Simulation summary

One impact of a neutral 25 eV Kr atom on Si0.5Ge0.5(100)-2×1 passivated with one chlorine atom per dimer atom (incident along the normal, aimed at a point 0.1 Å from the highest Si atom, on a line that passes 0.64 Å from Cl 1.9 Å above the top and 0.10 Å from Si at the top, slab at 0 K, depths below the host's highest atom, negative above it) was studied in r2SCAN molecular dynamics (remark: one trajectory, not a mean), where its slab kinetic energy at 57.8 fs equals 16.06 eV, its slab kinetic energy at 76.2 fs equals 13.50 eV, its slab kinetic energy at 132.5 fs equals 6.25 eV, its slab kinetic energy at 216.5 fs equals 5.40 eV, its slab kinetic energy at 258.5 fs equals 5.65 eV and its slab kinetic energy at 336.5 fs equals 5.39 eV.
One impact of a neutral 25 eV Cl atom on Si(100)-(2×1), with one F on each dimer atom (incident along the normal, on a line that passes 1.31 Å from Si 2.5 Å below the top and 0.63 Å from Si 3.9 Å below the top, slab at 0 K, depths below the host's highest atom, negative above it) was studied in r2SCAN molecular dynamics (remark: one trajectory, not a mean), where its slab kinetic energy at 0.8 fs equals 0.00 eV, its slab kinetic energy at 6.2 fs equals 0.00 eV, its slab kinetic energy at 11.6 fs equals 0.01 eV, its slab kinetic energy at 17 fs equals 0.04 eV, its slab kinetic energy at 22.4 fs equals 0.16 eV and its slab kinetic energy at 27.9 fs equals 0.38 eV.
One impact of a neutral 25 eV Kr atom on amorphous SiO2 with 1.4 free OH groups per nm² (incident along the normal, aimed at a point 0.1 Å from the highest Si atom, on a line that passes 1.28 Å from O at the top and 1.96 Å from H 0.1 Å above the top, slab at 0 K, depths below the host's highest atom, negative above it) was studied in r2SCAN molecular dynamics (remark: the total energy wasn't well conserved; one trajectory, not a mean; a learned potential made the glass), where its slab kinetic energy at 121.3 fs equals 10.61 eV, its slab kinetic energy at 161.8 fs equals 8.99 eV, its slab kinetic energy at 203.2 fs equals 8.18 eV, its slab kinetic energy at 284 fs equals 8.15 eV, its slab kinetic energy at 324.5 fs equals 7.97 eV and its slab kinetic energy at 365 fs equals 6.85 eV.
One impact of a neutral 25 eV Ar atom on GaN(0001) covered with ¾ Cl per top-layer Ga (incident along the normal, on a line that passes 1.42 Å from Cl 1.8 Å above the top and 0.16 Å from Ga 0.1 Å below the top, slab at 0 K, depths below the host's highest atom, negative above it) was studied in r2SCAN molecular dynamics (remark: one trajectory, not a mean), where its slab kinetic energy at 1.2 fs equals 0.00 eV, its slab kinetic energy at 7.1 fs equals 0.00 eV, its slab kinetic energy at 13 fs equals 0.01 eV, its slab kinetic energy at 19.2 fs equals 0.27 eV, its slab kinetic energy at 26.1 fs equals 2.57 eV and its slab kinetic energy at 34 fs equals 6.51 eV.